Crystal & Symmetry & System & Theory & Remark & Result & lab value \\
\hline
ordered CdTe0.75Se0.25 & P-43m & - & bond-order (force field) & - & shear modulus (Hill average) 17.70 GPa; Young's modulus (Hill average) 46.35 GPa; energy of mixing from CdTe and CdSe in the F-43m structure 9.449 meV/atom; Poisson's ratio (Hill average) 0.309; longitudinal speed of sound in a polycrystal 3.307 km/s; transverse speed of sound in a polycrystal 1.739 km/s & - \\
ordered PbS0.8Se0.2(11-20) surface & R-3m & 8.4 Å film & DFT-LDA & - & electron affinity 3.6 eV & - \\
ordered In0.5Al0.5As & P-3m1 & - & SevenNet-l3i5 (machine-learned potential) & - & formation energy -0.2 eV per atom & - \\
Mg2CoO4 & Fd-3m & - & LDA+U & - & largest spin moment on one atom 3.125 μB & - \\
B3 AlAs(110) surface & - & 6.1 Å film & DFT (PBE) & - & electron affinity 5.0 eV & AlAs (F-43m): electron affinity = 3.5 eV (300 K) \\
hexagonal GeSb4Te7 & - & titanium substitutional on antimony (site 1 of 2), 25% Ti & rev-vdW-DF2 & - & net spin moment of the cell 1 μB; largest spin moment on one atom 0.847 μB & - \\
Mg4OF6 & P4_2/nmc & - & DFT (PBEsol) & - & formation energy -3.4 eV per atom & - \\
GeS2 & C2/m & bismuth substitutional on germanium, 1 in 12 & rev-vdW-DF2 & - & net spin moment of the cell 1 μB; largest spin moment on one atom 0.133 μB & - \\
hexagonal close-packed Ti & - & neutral titanium vacancy, 36-atom cell, from the pure elements & GFN1-xTB (tight binding) & - & formation energy 0.5 eV & Ti (P63/mmc): vacancy formation energy = 1.27 eV \\
TiTaNbC3 & P3m1 & - & PET-OMat-S (machine-learned potential) & - & shear modulus (Hill average) 175.3 GPa; Young's modulus (Hill average) 435.4 GPa; elastic constant C11 510.3 GPa; elastic constant C12 159.7 GPa; elastic constant C13 178.8 GPa; elastic constant C33 471.8 GPa & - \\
ordered Zr0.5Ti0.5O2(001) surface & P2/c & 10.2 Å film & DFT (PBEsol) & - & ionization energy 6.2 eV & - \\
NbZrCN & P4/mmm & neutral vacancy on the nitrogen sublattice, 32-atom cell & DFT (PBEsol) & - & mean outward shift of the defect site's first shell of neighbours 0.065 Å; largest shift of a host atom 0.088 Å & - \\
MoPAs(010) surface & Cmc2_1 & 17.3 Å film & r2SCAN meta-GGA & - & density of states within about 0.2 eV of the Fermi level 0.263 states/eV per atom & - \\
A15 Nb3Sn & - & - & WC & - & computed band gap 0.0 eV & band gap = 0 eV (A15, a metal, no gap) \\
Pd3PtSe8 & R-3 & - & MACE-MPA-0 (machine-learned potential) & - & volume 20 Å³ per atom & - \\
Ta2O5 & Cmmm & (010) surface, 6.5 Å film & DFT (PBEsol) & - & ionization energy 5.6 eV & - \\
GaBP2 & P3m1 & - & DFT (PBEsol) & - & lowest optical phonon at the zone centre (negative if imaginary) 115.4 cm⁻¹ & - \\
rock salt TiN(001) surface & Fm-3m & 14.9 Å film & DFT (PBE) & - & surface energy 1.2 J/m² & - \\
Ga2Te5(100) surface & I4/m & 3.9 Å film & r2SCAN+D3(BJ) & doubtful: it includes the strain energy of another functional's geometry & surface energy 0.5 J/m² & - \\
PtTe2 & P-3m1 & neutral Pt vacancy, 27-atom cell & DFT (PBEsol) & - & mean outward shift of the defect site's first shell of neighbours 0.128 Å; largest shift of a host atom 0.128 Å & - \\
InPbTe2 & R-3m & - & PET-OMAD-S (machine-learned potential) & - & shear modulus (Hill average) 17.89 GPa; Young's modulus (Hill average) 47.23 GPa; elastic constant C11 62.44 GPa; elastic constant C12 29.28 GPa; elastic constant C13 37.11 GPa; elastic constant C33 62.62 GPa & - \\
ordered GaTe0.5Se0.5 & - & nanosheet & HSEsol & doubtful & electron affinity 3.8 eV & - \\
ordered W0.5Mo0.5O2 & P-6m2 & chlorine substitutional on oxygen (next to 3 W), 25% Cl & HSE03 & doubtful & net spin moment of the cell 0.208 μB; largest spin moment on one atom 0.128 μB & - \\
RhAl3 & P4/mmm & (110) surface, 4.0 Å film & WC & - & density of states within about 0.2 eV of the Fermi level 0.576 states/eV per atom & - \\